DFT results

Task: estimate the DFT (r2SCAN) result for a (110)-oriented surface of cadmium tin telluride (CdSn4Te5) (I4/mmm, No. 139) (9.4 Å film).
Answer: ionization potential (IP) 4.08 eV